Computed values

NiTb2As2 (#194) was studied in DFT-r2SCAN, where its nearest-neighbour Ni–As distance equals 2.36 Å and its nearest-neighbour Tb–As distance equals 2.90 Å.
Within r2SCAN+rVV10, IrCaF6 (#12) is found to have an average volume of calcium atoms by Bader partitioning of 12.1 Å³, an average volume of iridium atoms by Bader partitioning of 12.2 Å³ and an average volume of fluorine atoms by Bader partitioning of 13.6 Å³.